Calculated properties

According to DFT (PBEsol), Cd diffusion along the Σ9 (221)[1-10] symmetric tilt grain boundary in fcc Cu (remark: the same calculation in r2SCAN missed its lab check) has an energy of substitutional Cd above the most favourable Cd configuration there of 0.05 eV, an excess energy of the Cd_Cu–V_Cu defect complex over the most favorable Cd state there of 0.00 eV and an energy penalty for Cd as an interstitial or interstitialcy relative to its most stable state there of 0.90 eV. According to transition-state theory on ωB97M-V//PBE0-D3(BJ), the gas-phase reaction CoCl2(tmeda) + HF → CoFCl(tmeda) + HCl (tmeda: tetramethylethylenediamine) (remark: not checked against measurements; the saddle lies below the separated products; the barrier from the reactants' complex may be much higher) has a log10(k′/s⁻¹), with k′ the pseudo-first-order rate constant at 100 Pa co-reactant and 200 °C of 1.3, a log10(k′/s⁻¹), with k′ the pseudo-first-order rate constant at 100 Pa co-reactant and 300 °C of 1.5 and a log10(k′/s⁻¹), with k′ the pseudo-first-order rate constant at 100 Pa co-reactant and 400 °C of 1.6. At the transition-state theory on optB88-vdW//r2SCAN+rVV10 level, the reaction [C4H10O2Si]H* + RuO4 → [C4H10O2Si]ORuO2(OH)* at a full inhibitor layer of butyltrihydroxysilane (bound by Si(nBu)(OH)3 + H* → SiC4H11O2* + H2O; 2.8 per nm²) on amorphous SiO2 film surface with an areal OH density of 4.1/nm² (10 Pa gas pressure, 1.45 nm² cell) (remark: not checked against measurements; one patch of a glass that a learned potential made; the slab has a lower form; with estimated vibrations) shows an activation energy for reaction out of the adsorbed state from the Arrhenius equation at 250 °C of 1.03 eV, a log10 of the forward rate constant from the adsorbed state (s⁻¹) at 250 °C of 2.4, a base-10 logarithm of the reverse rate coefficient in s⁻¹ at 250 °C of 0.9 and a base-10 logarithm of the per-site forward rate in s⁻¹ at 250 °C, assuming no reverse reaction of -5.0. According to PBE0-D3(BJ)//ωB97X-D3(BJ), the gas-phase ion-pair formation e⁻ + TaO2F → TaO2⁺ + F⁻ + e⁻ (remark: not checked against measurements) has a thermochemical threshold at 0 K of 11.32 eV. At the harmonic transition-state theory on rev-vdW-DF2 level, the reaction Ru(acac)* → Ru* + acac* on Ru(10-11) (acac: acetylacetonate) (remark: this method missed its lab check on barriers; close to its periodic image, so may depend on the cell's size; the barrier may be too low, as DFT didn't follow the whole path) shows a log10(k1/s⁻¹), forward step, T = 200 °C of 5.6, a log10(k1/s⁻¹), forward step, T = 300 °C of 6.8 and a log10(k1/s⁻¹), forward step, T = 400 °C of 7.6. At the one-shot HSE06 on r2SCAN+rVV10 orbitals and geometries level, an isolated slab with 2 metal-atom layers built from bulk non-polar Pbcn Hf0.5Zr0.5O2 in the (010) orientation (Miller indices referred to a 4.9 × 5.7 × 5.2 Å cell, alternating Hf and Zr planes, clean surface) (remark: this method missed its lab check; it may have no barrier to the lower form; only metastable; the k-mesh can miss a band edge) shows an IP (bulk VBM, higher-vacuum-level side) of 6.49 eV and an ionisation energy from the bulk band edge (face with the lower vacuum level) of 6.21 eV. According to r2SCAN+rVV10, the reaction Pb* + 2 F* + 2 Hhfac(g) → Pb vacancy + Pb(hfac)2(g) + 2 HF(g) at a top Pb atom (originally bonded to 7 F) on PbF2(111) in the β phase (periodic surface cell, 1.35 nm² in area) (remark: this method missed its lab check on which materials etch; the vacancy's form may be peculiar to r2SCAN+rVV10) has a total reaction energy per atom removed of 2.01 eV. At the PBEsol+SOC + Boltzmann transport level, bcc W(110) under a thin melt-quenched SiOCH layer (layer of 51 atoms per nm², mean of 2 samples, 114 Å² surface cell) (remark: the same calculation in r2SCAN missed its lab check; a learned potential made the layer) shows a 1 - p (0 for a specular surface) of 0.680, a thickness-normalized surface resistivity contribution, Δρ·t per surface, thick film, current-direction average of 10.72 μΩ cm nm, a (ρ − ρ_bulk)·d per surface of a thick film, current parallel to [001] of 12.47 μΩ cm nm and a (ρ − ρ_bulk)·d per surface of a thick film, current parallel to [1-10] of 8.98 μΩ cm nm. According to scalar-relativistic r2SCAN, an isolated pair of neutral Ba and Pb atoms (lowest electronic state found) has a HOMO energy at 0.9 Å of -2.99 eV, a HOMO energy at 1 Å of -3.14 eV, a HOMO energy at 1.1 Å of -3.48 eV, a HOMO energy at 1.2 Å of -3.67 eV, a HOMO energy at 1.3 Å of -3.74 eV and a HOMO energy at 1.4 Å of -3.72 eV. At the PBEsol ΔSCF on r2SCAN+rVV10 geometries level, a surface Al atom (bonded to 3 O, and to N of the adsorbate; 0.5 Å above the adsorbate-free surface's top heavy atom) beside the adsorbed product of the step Hf(NEtMe)4 → Hf(NEtMe)3* + NEtMe* on clean α-Al2O3(0001) surface (surface concentration Γ = 0.73 nm⁻²) (remark: its lab check passed, but had no case like this; its calibration, in a metal, may not carry over; the product may have lower forms) shows an Al 2p3/2 binding energy (referenced to the vacuum level of the adsorbate-free surface, calibrated to one measured line) of 77.02 eV. According to transition-state theory on r2SCAN+rVV10, one N2 molecule in non-crystalline Si2N2O (guest in the ring of 5 Si, 4 N and 1 O forming one cell's bottleneck, centered 1.04 Å from the nearest atom of the guest-free glass, with a closest N–O contact of 2.19 Å) (remark: not checked against measurements; a learned potential made the glass; for the intact gas, which may also react with the glass; uncertain by an order of magnitude or more; a real film may be far more permeable) has a log₁₀[P/(mol m⁻¹ s⁻¹ Pa⁻¹)] (that cell, dilute gas, 25 °C) of -126.3, a log₁₀[P/(mol m⁻¹ s⁻¹ Pa⁻¹)] (that cell, dilute gas, 200 °C) of -85.4, a log₁₀[P/(mol m⁻¹ s⁻¹ Pa⁻¹)] (that cell, dilute gas, 400 °C) of -64.6 and a log₁₀[P/(mol m⁻¹ s⁻¹ Pa⁻¹)] (that cell, dilute gas, 900 °C) of -43.5. According to PBE0-D3(BJ)//ωB97X-D3(BJ), gaseous NiS (name: nickel monosulfide) (remark: not checked against measurements; the double hybrid and the other functionals disagree; not a one-electron transition, so may not be a spectrum's first strong band) has a vertical electron affinity of 1.70 eV.